Calculated properties

Q: What does DFT (PBE) give for a neutral vacant Be site (Va_Be) (site 1 of 10) in Be24HfMn (C2/m, #12) (26-atom host supercell)?
A: The average outward movement of the atoms coordinating the defect site is -0.017 angstrom and the maximum atomic displacement in the host lattice is 0.050 angstrom.

Task: estimate the DFT (PBE) result for a neutral vacant Si site (Va_Si) (next to 4 Ge, 1 Si and 5 W) in W3Ge2Si4 (I4/mmm, #139) (36-atom host supercell).
Answer: average outward movement of the atoms coordinating the defect site -0.042 angstrom and maximum atomic displacement in the host lattice 0.235 angstrom